Within DFT-r2SCAN, Pr24Mg7In (P4/mmm) is found to have a ρ_calc of 5.87 g/cm^3, a formation energy with respect to competing phases of 36 meV/atom and a DOS at the Fermi level of 1.07 per eV per atom.
Within DFT-r2SCAN, the zirconium nitride Zr₂N (P3̄m1) is found to have a bulk elastic modulus of 159 GPa.
the calcium indium telluride CaIn₂Te₄ (R3̄m) (no spin) was studied in r2SCAN+rVV10, where its average volume per atom equals 31.9 Å3/atom.
Within band alignment in G0W0 (on r2SCAN's bands), potassium sodium hexafluorosilicate(001) (Pnma) (remark: the crystal distorts in a learned potential) is found to have an IP (G0W0) of 11.56 eV and a depth of the G0W0 conduction band minimum below the vacuum level at the most stable surface of -1.35 eV.
the Ca-Ni-Rh compound Ca₂Ni₃Rh (R3̄m) was studied in r2SCAN+rVV10, where its G-modulus equals 52 GPa and its Young's modulus E equals 136 GPa.
Within r2SCAN, against HSE06's band edges, Mn on Ge's site in ZnGeO3 (Pnma) is found to have an E_C − E_D of 3.12 eV, an acceptor level above the VBM of 3.11 eV and a deepest defect transition level, from the nearer of the VBM and CBM of 0.85 eV.
Within G0W0 from r2SCAN (with r2SCAN's spin-orbit coupling added), SrPtTeO₆ (P312) is found to have a theoretical E_g^dir (G0W0+SOC) of 4.51 eV and a theoretical G0W0+SOC direct–fundamental gap difference of 0.04 eV.
Within DD-r2SCANH with spin-orbit coupling, Cu2CdSiSe3S (Cm) is found to have an excess of the smallest direct bandgap over the fundamental bandgap at the DD-r2SCANH level of 0.00 eV.
Ba₂ErO₃Cl (P4/nmm) (no spin) was studied in DFT-r2SCAN, where its enthalpy of formation equals -3.30 eV per atom.
The (111) surface of barium praseodymium palladium oxide BaPr₂PdO₅ (P4/mbm) was studied in DFT-r2SCAN (remark: may be polar), where its γ_surf equals 1.44 J/m².
Within DFT-r2SCAN, B27-titanium monoboride(210) is found to have an oxygen adsorption energy calculated with the r²SCAN functional of -2.549 eV.
The (112) surface of Rh-Zr-Ga compound Rh₂ZrGa (I4/mmm) was studied in DFT-r2SCAN, where its γ_surf equals 1.70 J/m².